Simulation summary

cubic GaSb, La_Ga center; DFT-HSE06; distance between La and its nearest neighbor Sb in the +2 charge state: 3.08 Å; La off-site displacement, q = +2: 1.35 Å; distance between La and its nearest neighbor Sb in the 0 charge state: 2.97 Å; La off-site displacement, q = 0: 1.73 Å